Fe7InN2 [#225], ε_biax = +1.5% in the (001) plane by DFT (PBEsol) => near-Fermi-level density of states (DOS, window half-width ≈ 0.2 eV) 1.252 states/eV per atom, spin polarization near the Fermi level -36.81 %, maximum spin magnetic moment on a single atom 3.011 μ_B, elastic strain energy 3.877 meV atom⁻¹, half-trace of the in-plane stress tensor (compression negative) 3.989 GPa